Computed values

| compound | system | method | remark | equilibrium trap charge state with the Fermi level at Ev of GaN [e] | stable charge q at the GaN conduction-band edge Fermi level position [e] |
|---|---|---|---|---|---|
| Ga vacancy with added 2 H near the interface of SiO2 on the polar faces of GaN | 3.3 Å into the GaN from interface 1, the Ga face, (0001), of GaN against SiO2 | HISS | one site in one model; shallow levels aren't counted; a broken-symmetry spin state | 1 | -1 |
| Zn at the Ga site near the GaN(0001) interface with Al₂O₃ on top | 3.4 Å into the GaN from interface 1, the Ga face, (0001), of GaN against Al2O3 | TASK | one site in one model; shallow levels aren't counted | 0.00 | -1 |